compound & symmetry & case & functional & remark & result \\
\hline
the gas-phase dissociative ionization e⁻ + GeMe3(NHtBu) → GeMe3 + NHtBu⁺ (rearranged) + 2 e⁻ & - & - & ωB97M-V//ωB97X-D3(BJ) & not checked against measurements & thermochemical threshold energy at 0 K 8.44 eV \\
Cu & Fm$\bar{3}$m & substitutional Cl-P pair (both on Cu sites), 108-site supercell, 3.09 Å apart, on lattice sites 2.53 Å apart, sharing no host neighbours & RPBE on rescaled r²SCAN geometries & the same calculation in r2SCAN missed its lab check on indium's pairs in Cu and Ag & binding energy (positive if they attract) 0.185 eV \\
amorphous In-Ga-Zn oxide (In:Ga:Zn = 1:1:2) & - & O atom (bonded to 1 In, 1 Ga and 1 Zn; 3.35 Å from the defect) at an O vacancy holding two H (charge +2; as one H on metal and a hydroxyl; the missing O was bonded to 1 In and 3 Zn; nearest metals Zn at 2.0 Å, Zn at 2.0 Å, In at 2.1 Å, Zn at 2.4 Å and Zn at 3.6 Å) & LAK on r²SCAN geometries & such values missed their lab check; a learned potential made the glass & quadrupole coupling C_Q of ¹⁷O 5.13 MHz \\
the reaction SiH3N(CH3)2* → N(CH3)2* + SiH3* on Si-terminated MnP-type RhSi(011) (axes b < a < c) & - & - & RPBE//rev-vdW-DF2 & it probably has a faster way to split & activation barrier from the adsorbed reactant 0.73 eV; energy of the transition state relative to the gas-phase reactant 0.11 eV \\
reaction HBr + InCl$_{2}$(PH$_{2}$)(H$_{2}$O) → PH$_{3}$ + InBrCl$_{2}$(H$_{2}$O) in aqueous solution & - & undissociated solutes at 1 mol L⁻¹ in pure water, no explicit solvent molecules & ωB97M-V/C-PCM//B3LYP-D4 & checked against only a few measurements & Gibbs energy of reaction at 25 °C -60.0 kJ/mol \\
wurtzite AlN & P63mc & Ca on Al's site, net spin 1 μB at charge 0 and 0 μB at charge -1 & DD-r²SCAN & such values missed their lab check & emission width at 0 K (electron capture at charge 0) 0.57 eV; emission width at 0 K (hole capture at charge -1) 0.51 eV \\
aqueous W-O scission with OH⁻ as the etching species (WO$_{2}$(OH)-OWO$_{2}$OH cluster for WO$_{3}$) & - & with 3 extra water molecules treated explicitly, 1 mol L⁻¹ etchant, via hydrolysis & ωB97M-V/C-PCM//B3LYP-D4 & this method missed its lab check; includes the metal's uptake of water; the metal may hold too few waters; forms with a further bridge, which can be much lower, were left out & Gibbs energy of the reactant complex relative to the separated reactants (25 °C) -162.1 kJ/mol; Gibbs energy of the transition state relative to the separated reactants (W-O breaks, 25 °C) -102.8 kJ/mol; Gibbs energy of the product complex relative to the separated reactants (25 °C) -98.7 kJ/mol \\
I scission step SiIOC(CH$_{3}$)(CHC(CH$_{3}$)(O))* → SiOC(CH$_{3}$)(CHC(CH$_{3}$)(O))* + I* on the Si termination of NiSi$_{2}$(111) & - & - & harmonic transition-state theory on optB88-vdW//rev-vdW-DF2 & the same calculation in rev-vdW-DF2 missed its lab check on barriers; close to its periodic image, so may depend on the cell's size & log10 of the forward rate constant in s⁻¹ (200 °C) 9.8; log10 of the forward rate constant in s⁻¹ (300 °C) 10.3; log10 of the forward rate constant in s⁻¹ (400 °C) 10.6; log10 of the backward rate constant in s⁻¹ (300 °C, per site at unit coverages) 9.3 \\
α-cristobalite SiO2(101) with 4.9 single silanols per nm² & - & etch step (*O)3Zr(OH) + HCl(g) → (*O)3ZrCl + H2O(g) (HCl replacing OH; Zr in place of the reacting Si atom), 1.63 nm² cell & r²SCAN+rVV10 & the saddle covers only a later part of the step; the saddle may be that of another motion & zero-point correction to the activation barrier (from the start of the path) -0.03 eV; zero-point correction to the transition-state energy (relative to the separated reactants) 0.15 eV \\
an isolated pair of neutral Li and Al atoms & - & lowest electronic state found, relative to the separate atoms & scalar-relativistic CCSD(T) & not checked against measurements & interaction energy (2 Å apart) 0.174 eV; interaction energy (2.2 Å apart) -0.416 eV \\
hexagonal La$_{2}$O$_{3}$ & - & $\mathrm{Vac_{O}}$-$\mathrm{Vac_{La}}$ complex, net charge -2, electron spin 1/2, host O site with 4 bonds to La averaging 2.39 Å, symmetry close to Cs & HSE06 hybrid DFT & - & net spin on all the La atoms 0.69 electrons; net spin on all the O atoms 0.32 electrons \\
gas-phase reaction Al(EtCp)Cl2 → Al(CH3)Cl2 + cyclo[C(CH2)CHCHCHCH] & - & - & rev-vdW-DF2//PBE0-D3(BJ) & the same calculation in ωB97M-V missed its lab check on main-group barriers; a bond opens before this saddle, over an unknown barrier & activation enthalpy at 298 K (one step) 175.0 kJ/mol \\
reaction Si(CH3)(N(CH3)2)* → N(CH3)2* + SiCH3* on Mo(110) & - & - & harmonic transition-state theory on rev-vdW-DF2 & this method missed its lab check on barriers & log10 of the forward rate constant in s⁻¹ (200 °C) 10.6; log10 of the forward rate constant in s⁻¹ (300 °C) 11.0; log10 of the forward rate constant in s⁻¹ (400 °C) 11.3; log10 of the backward rate constant in s⁻¹ (300 °C, per site at unit coverages) 5.2 \\
self-trapped holes (a peroxide at charge +2) in amorphous In-Ga-Zn oxide (In:Ga:Zn = 4:2:3) & - & on atoms within a few Å of an O site at the top of the valence band, originally bonded to Zn at 1.91 Å, In at 2.11 Å, In at 2.12 Å, Fermi level at the conduction band minimum, against the perfect film & DD-PBE0 & a learned potential made the glass; not checked against measurements, and a related check on crystals missed; one site in one model & formation energy (charge +2) 3.74 eV \\
O on S's site in free-standing monolayer PdS2 (pentagonal) & - & - & HSE06 hybrid DFT & such sites, shapes and spins missed their lab check & net spin moment (charge -1) 1 μB; distance from the O atom to its nearest neighbour, S (charge -1) 1.62 Å; Bader charge of the O atom (charge -1) -1.14 e \\
Ag self-diffusion along the Σ11 (113)[1-10] symmetric tilt grain boundary in fcc Ag & - & - & GGA-PBEsol & the same calculation in r2SCAN missed its lab check & migration barrier of the Ag vacancy (along [1-10]) 0.23 eV; migration barrier of the Ag vacancy (along [33-2]) 0.66 eV; migration barrier of the Ag self-interstitial (along [1-10]) 0.38 eV \\
reactant complex of the gas-phase ligand exchange Ni(CH2CHCH2)Cp + AlI3 → NiCpI + Al(CH2CHCH2)I2 & - & in the singlet electronic state & PW6B95-D3(BJ)//ωB97X-D3(BJ) & not checked against measurements & enthalpy at 298 K relative to the separated reactants -48.5 kJ/mol \\
(110) twin boundary in B20 CoSi & - & - & r²SCAN + Landauer transport & this method missed its lab check on pure metals' clean boundaries; a lower structure may exist; sensitive to the cell, as the crystal has few channels; may not be converged & specific resistance 44.3 fΩ m²; mean electron reflection probability 74.5 %; Landauer conductance per area 0.01684 ×10¹⁵ S/m² \\
the gas-phase reaction SiCl3(dmae) → SiCl3 + dmae & - & dmae: 2-dimethylaminoethoxo & a collision-limit estimate on ωB97M(2)//PBE0-D3(BJ) & not checked against measurements & log10 of an upper bound on the high-pressure rate constant in s⁻¹ (200 °C) -34.7; log10 of an upper bound on the high-pressure rate constant in s⁻¹ (300 °C) -25.0; log10 of an upper bound on the high-pressure rate constant in s⁻¹ (400 °C) -18.2 \\
Si(100)-(2×1) with one OH and one H coadsorbed on each dimer in a non-alternating arrangement along the row & - & surface O atom (bonded to Si; accepting an H bond from N, accepting an H bond from O; level with the adsorbate-free surface's top heavy atom) beside reacted Sn(NMe2)4 (split into C6H19N3Sn (with H from the slab, on Si) and C2H6N (on Si)), coverage = 0.85/nm2 & r²SCAN+rVV10 & other products may be lower & bond length O-Si 1.60 Å; hydrogen-bond length from H to its acceptor (accepted from O) 1.79 Å; hydrogen-bond length from H to its acceptor (accepted from N) 1.51 Å \\
B-doped layered hexagonal GaN (16.7% of cation sites, layers held flat) & - & Ga$_{40}$B$_{8}$N$_{48}$ SQS supercell, one configuration, coherent with wurtzite (0001) at 0% biaxial strain & DFT-LDA & not checked against measurements & energy relative to the wurtzite film 436.6 meV per formula unit \\
a-Si$_{3}$N$_{4}$ with 4.3 NH$_{2}$/nm² and 4.3 NH/nm² & - & reaction [C2H3O2]* + MoO2Br2 → Br* + [C2H3O2]MoO2Br at a full inhibitor layer of acetic acid (bound by AcOH + NH2* → C2H3O2* + NH3; 4.3 per nm²), in-plane cell area 1.16 nm², pressure of the gas 10 Pa & transition-state theory on rev-vdW-DF2//r²SCAN+rVV10 & not checked against measurements; from a constrained structure, not a true saddle; its edge-sharing tetrahedra may be unusually reactive; one patch of a glass that a learned potential made; the slab has a lower form; with estimated vibrations & log10 of the rate constant of the reaction from the adsorbed state in s⁻¹ (400 °C) -4.3 \\
bare TiN(100) & - & reaction Mo(PhEt)2 → Mo(PhEt)* + PhEt* (Mo(PhEt)2 = bis(ethylbenzene)molybdenum) at a full inhibitor layer of butanal (bound by butanal → C4H7O* + ½ H2; 5.6 per nm²), 1.78 nm² cell & r²SCAN+rVV10 & not checked against measurements; a structure isn't fully relaxed; a surface atom is drawn up, over an unknown barrier; from a constrained structure, not a true saddle; the inhibitors move aside, over an unknown barrier & transition-state energy (relative to the separated reactants) 7.32 eV; shift of the transition-state energy by the inhibitor (inhibited less uninhibited surface, each at its best site) 7.34 eV \\
monoclinic HfO2 & P21/c & F on O's site next to a vacancy of O, in its lowest form at each charge & HSE06 hybrid DFT & the pair may not be bound; the supercell may bias an open shell's anisotropy; not checked against measurements & lowest principal value of the elastic dipole (positive if it expands the crystal) (charge +2, Fermi level at the valence band top) -5.7 eV; middle principal value of the elastic dipole (positive if it expands the crystal) (charge +2, Fermi level at the valence band top) 1.6 eV; highest principal value of the elastic dipole (positive if it expands the crystal) (charge +2, Fermi level at the valence band top) 3.3 eV \\